Calculated properties

ordered In₀.₂Ga₀.₆Al₀.₂Sb (space group Cm, no. 8), (0 1 0) surface plane, thickness t = 4.4 Å
functional: GAM
ionization potential: 4.78 eV

Cu₂ZrS₃ (copper zirconium sulfide) (space group C2/m, no. 12), (0 0 1) surface plane, thickness t = 12.8 Å
functional: DFT-HSE06
ionization potential: 5.28 eV

ordered Sn₀.₂Ge₀.₄Si₀.₄ (space group C2/m, no. 12), (1 1 0) surface plane, 8.0 Å thick hydrogen-passivated film
functional: DFT-HSE06
ionization potential: 5.15 eV

TlInF₃ (thallium indium fluoride) (space group C2/m, no. 12), (0 1 0) surface plane, thickness t = 8.7 Å
functional: DFT-r2SCAN
ionization potential: 5.68 eV

CrGaSe3 (space group Cmc21), sheet, 1 layer
functional: rVV10
ionization potential: 5.69 eV

NaTl₂CrCl₆ (sodium thallium chromium chloride) (space group P-3m1, no. 164), (10-10) surface plane, thickness t = 17.9 Å
functional: DFT-HSE06
ionization potential: 7.42 eV

ZrSHBr, neutral vacancy on the zirconium sublattice (V_Zr) in a sheet, periodic cell with 48 atoms
functional: DFT-r2SCAN
remark: doubtful
ionization potential: 5.21 eV

YTlGeBr₆, (11-20) thin film, film thickness ~14 Å, plane indexed on the ordered lattice, I replacing the outermost Br atoms
functional: DFT-HSE06
ionization potential: 6.83 eV

Gd₂SCl₄ (space group C2/c, no. 15), (0 0 1) surface plane, thickness t = 10.3 Å
functional: DFT-PBEsol
ionization potential: 7.49 eV

MgZnS2 (space group P3m1), (11-20) surface, 3.9 Å film
functional: mBEEF
ionization potential: 6.99 eV

ZrTeS₄ (space group C2/m, no. 12), ultrathin sheet, layer count 1
functional: r²SCAN+D3(BJ)
ionization potential: 6.20 eV

InGaTe2 (space group I4/mcm), (101) surface, 7.8 Å film
functional: MGGAC
ionization potential: 4.51 eV

ordered Ga₀.₄Al₀.₆P₀.₆Sb₀.₄ (space group Imm2, no. 44), (1 0 0) surface plane, thickness t = 8.1 Å
functional: TASK
ionization potential: 5.50 eV

ordered Hf₀.₂₅Zr₀.₇₅S₂ (space group R-3m, no. 166), ultrathin sheet, layer count 1
functional: DFT (LDA)
ionization potential: 6.37 eV

CaLa₂ThN₄ (calcium lanthanum thorium nitride) (space group I4/mmm, no. 139), (1 0 0) surface plane, thickness t = 12.8 Å
functional: r²SCAN+D4
ionization potential: 2.83 eV

Rb₅H₃Cl₂ (space group C2/m, no. 12), (0 1 0) surface plane, thickness t = 4.3 Å
functional: vdW-DF-cx
remark: doubtful: the cells may differ in a second way, such as a distortion that only some of them made, so their differences needn't come from the stated change
ionization potential: 3.45 eV